Formula & Space group & Case & Theory & Remark & Result \\
\hline
Ti$_2$CaSrO$_6$ & Cmcm & -2.25% biaxial strain in the (010) plane & GGA-PBEsol & - & longest Ti–X distance (X = first-shell neighbor) 1.972 Å; out-of-plane strain normal to (010) 2.057 % \\
Ti$_3$ZrGe$_4$Si$_4$ & C2 & +1% uniaxial strain along [001] & r²SCAN & - & longest Ti–X distance (X = first-shell neighbor) 3.344 Å; mean transverse strain ε$_{trans}$ -0.210 % \\
Zn$_3$Mn$_2$VTi$_2$ & Amm2 & +1% biaxial strain in the (001) plane & GGA-PBEsol & doubtful & longest Ti–X distance (X = first-shell neighbor) 3.194 Å; out-of-plane strain normal to (001) -1.471 % \\
Co$_4$Nb$_2$TaTi & Amm2 & +0.8% uniaxial strain along [001] & GGA-PBEsol & - & longest Ti–X distance (X = first-shell neighbor) 2.860 Å; mean transverse strain ε$_{trans}$ -0.300 % \\
ordered Zr$_{0.4}$Ti$_{0.6}$N & C2/m & -1.5% biaxial strain in the (001) plane & GGA-PBE & - & longest Ti–X distance (X = first-shell neighbor) 2.221 Å; out-of-plane strain normal to (001) 0.938 % \\
VTiNb$_2$S$_8$ & Cm & +1% biaxial strain in the (001) plane & GGA-PBEsol & - & longest Ti–X distance (X = first-shell neighbor) 2.531 Å; out-of-plane strain normal to (001) -0.611 % \\
TiSiO4 & C2 & +1.5% biaxial strain in the (001) plane & GGA-PBEsol & - & longest Ti–X distance (X = first-shell neighbor) 1.812 Å; out-of-plane strain normal to (001) -1.645 % \\
TaTi & Cmmm & -0.8% uniaxial strain along [100] & GGA-PBEsol & - & longest Ti–X distance (X = first-shell neighbor) 2.807 Å; mean transverse strain ε$_{trans}$ 0.331 % \\
TiWO$_4$ & Cmmm & at 2.5 GPa & GGA-PBEsol & - & longest Ti–X distance (X = first-shell neighbor) 1.984 Å; volume strain ε$_V$ -0.951 % \\
VTi$_2$HfSi$_4$ & Pmm2 & at 2 GPa & r²SCAN & - & longest Ti–X distance (X = first-shell neighbor) 3.261 Å; volume strain ε$_V$ -1.498 % \\
CrW$_2$Ta$_2$Ti & C2/m & +3.6% uniaxial strain along [100] & GGA-PBEsol & - & longest Ti–X distance (X = first-shell neighbor) 2.587 Å; mean transverse strain ε$_{trans}$ -1.071 % \\
NbTiN$_2$ & P2/m & +1.6% biaxial strain in the (001) plane & DFT-LDA & - & longest Ti–X distance (X = first-shell neighbor) 2.159 Å; out-of-plane strain normal to (001) -1.492 % \\
ordered Hf$_{0.25}$Ti$_{0.75}$O$_2$ & Cm & -1.2% biaxial strain in the (001) plane & GGA-PBEsol & - & longest Ti–X distance (X = first-shell neighbor) 2.122 Å; out-of-plane strain normal to (001) 0.927 % \\
TiSiP$_2$I$_2$ & Pm & at 1 GPa & r2SCAN+D3(BJ) & - & longest Ti–X distance (X = first-shell neighbor) 2.909 Å; volume strain ε$_V$ -5.173 % \\
Cr$_2$Ti$_3$N$_5$ & C2/m & -0.8% biaxial strain in the (010) plane & GGA-PBEsol & - & longest Ti–X distance (X = first-shell neighbor) 2.112 Å; out-of-plane strain normal to (010) 0.340 % \\
TaTiC$_2$ & P2/m & -1.5% uniaxial strain along [001] & r²SCAN & - & longest Ti–X distance (X = first-shell neighbor) 2.220 Å; mean transverse strain ε$_{trans}$ 0.344 % \\
BaSrZrTiO6 & Pmmm & at 8 GPa & GGA-PBE & - & longest Ti–X distance (X = first-shell neighbor) 2.028 Å; volume strain ε$_V$ -4.495 % \\
B27 titanium monosilicide & - & +0.8% uniaxial strain along [001] & GGA-PBEsol & - & longest Ti–X distance (X = first-shell neighbor) 2.748 Å; mean transverse strain ε$_{trans}$ -0.171 % \\
Ti$_2$ZrHf$_3$N$_6$ & Pm & +1.5% biaxial strain in the (001) plane & GGA-PBE & - & longest Ti–X distance (X = first-shell neighbor) 2.291 Å; out-of-plane strain normal to (001) -1.171 % \\
ZrTiO4 & Pmn21 & -0.8% biaxial strain in the (010) plane & GGA-PBEsol & - & longest Ti–X distance (X = first-shell neighbor) 1.981 Å; out-of-plane strain normal to (010) 0.903 % \\
NbTiSi$_4$ & F222 & -0.75% biaxial strain in the (001) plane & GGA-PBEsol & - & longest Ti–X distance (X = first-shell neighbor) 3.197 Å; out-of-plane strain normal to (001) 0.273 % \\
SrTiO3 & Imma & -1.6% biaxial strain in the (001) plane & GGA-PBE & - & longest Ti–X distance (X = first-shell neighbor) 1.971 Å; out-of-plane strain normal to (001) 1.023 % \\
Ru$_3$WTi$_2$ & Cmmm & -0.5% uniaxial strain along [100] & GGA-PBE & - & longest Ti–X distance (X = first-shell neighbor) 2.671 Å; mean transverse strain ε$_{trans}$ 0.177 % \\
Nb$_4$TiZrN$_6$ & C2 & at 9 GPa & r²SCAN & - & longest Ti–X distance (X = first-shell neighbor) 2.138 Å; volume strain ε$_V$ -2.825 % \\
TiPt3SSe7 & Pm & +1.6% uniaxial strain along [010] & r2SCAN+D3(BJ) & - & longest Ti–X distance (X = first-shell neighbor) 2.722 Å; mean transverse strain ε$_{trans}$ -0.672 % \\
bronze-phase titanium dioxide & - & -0.75% uniaxial strain along [010] & GGA-PBEsol & - & longest Ti–X distance (X = first-shell neighbor) 2.132 Å; mean transverse strain ε$_{trans}$ 0.235 % \\
Ba3TaTi2O9 & Cmmm & +0.5% uniaxial strain along [001] & GGA-PBEsol & - & longest Ti–X distance (X = first-shell neighbor) 2.041 Å; mean transverse strain ε$_{trans}$ -0.122 % \\
PbTiO$_3$ (lead titanate) & Amm2 & +2% biaxial strain in the (001) plane & GGA-PBE & - & longest Ti–X distance (X = first-shell neighbor) 2.019 Å; out-of-plane strain normal to (001) -1.226 % \\
Co$_2$VTi & Pmm2 & +2.4% biaxial strain in the (001) plane & GGA-PBE & - & longest Ti–X distance (X = first-shell neighbor) 3.158 Å; out-of-plane strain normal to (001) -2.795 % \\
Ti$_2$GaTlS$_6$ & Pmm2 & -1.5% uniaxial strain along [100] & GGA-PBEsol & - & longest Ti–X distance (X = first-shell neighbor) 2.579 Å; mean transverse strain ε$_{trans}$ 1.574 % \\
SnTiBa$_2$O$_6$ & Pmm2 & -1.5% biaxial strain in the (001) plane & GGA-PBE & - & longest Ti–X distance (X = first-shell neighbor) 2.028 Å; out-of-plane strain normal to (001) 1.437 % \\
Ti2HfCN2 & Immm & at 12 GPa & GGA-PBE & - & longest Ti–X distance (X = first-shell neighbor) 2.185 Å; volume strain ε$_V$ -4.187 % \\